DFT results

Q: What does r2SCAN meta-GGA give for In₄NSbPAs (Cm) (-0.75% uniaxial strain along [010])?
A: The longest distance from P to its first shell of neighbours is 2.592 Å and the mean transverse strain is 0.221 %.

Q: What does r2SCAN meta-GGA give for ZnCd₂Se₃ (I2₁2₁2₁)?
A: The volume is 23.8 Å³ per atom.

Q: What does DFT (PBEsol) give for Rb₂NaInCl₆ (Fm3̄m)?
A: The onset of strong absorption (10 per μm) is 4.506 eV, the reflectance at 589 nm is 8.542 %, the refractive index at 589 nm is 1.826, the extinction coefficient at 589 nm is 0.000, the refractive index at 193 nm is 2.603 and the extinction coefficient at 193 nm is 0.444.

Task: estimate the DFT (PBEsol) result for Si₇C (Amm2) (-3% biaxial strain in the (010) plane).
Answer: phonon-limited resistivity at 300 K 50.3 μΩ cm

Task: estimate the r²SCAN+SOC result for TaAu₃Zn₂ (P4/mmm) (on the lattice of TaCu3Zn2).
Answer: density of states within about 0.2 eV of the Fermi level 0.314 states/eV per atom

Q: What does r²SCAN+rVV10 give for Ru₅Ni (P6̄m2) (+3.6% uniaxial strain along [1-100], other dimensions held)?
A: The density of states within about 0.2 eV of the Fermi level is 0.940 states/eV per atom, the energy relative to the unstrained cell is 27.22 meV/atom and the uniaxial stress, positive in tension is 17.83 GPa.

Q: What does SevenNet-l3i5 (machine-learned potential) give for BaCdPt₂Ga (I4̄m2)?
A: The formation energy is -0.65 eV per atom.

Q: What does DFT (PBEsol) give for MgZn₃S₃Te (Amm2) (remark: doubtful)?
A: The static dielectric constant is 9.3.

Q: What does BLYP give for ZrTaV₂Ge₂ (P4mm)?
A: The calculated band gap is 0.00 eV.

Task: estimate the r²SCANh result for GaAl₃P₂As₂ (R3m) (on the lattice of GaAl3P2Sb2).
Answer: calculated smallest direct gap 1.754 eV

Task: estimate the HISS result for NiCo₂GeSi₂ (P4mm).
Answer: calculated band gap 0.00 eV

Task: estimate the HSE06 hybrid DFT result for Mg₂Pt₃As (R3̄m) (remark: without LO-TO splitting).
Answer: highest zone-center phonon 286 cm⁻¹

Q: What does r2SCAN meta-GGA give for Nb₄Pt (I4/m)?
A: The density of states within about 0.4 eV of the Fermi level is 0.823 states/eV per atom and the highest zone-centre vibration of the computed cell is 254.2 cm⁻¹.

Task: estimate the BEEF-vdW result for AuAgBr₆ (R3̄) (remark: without LO-TO splitting).
Answer: highest zone-center phonon 180 cm⁻¹

Q: What does HSE06 hybrid DFT give for MgRhPtAu (Pmmm)?
A: The formation energy is -0.41 eV per atom.

Q: What does HISS give for Zr₂PdSb₃ (P4̄m2) (remark: without LO-TO splitting)?
A: The highest zone-center phonon is 201 cm⁻¹.